According to GGA-PBEsol, FePdSn₂Pb₂ in #5 has a net magnetic moment of 0.32 μB/atom.
According to vdW-DF2, the Mo₂Fe (0 0 1) surface in #69 (19.3 Å thick layer) has a net magnetic moment of 0.74 μB/atom.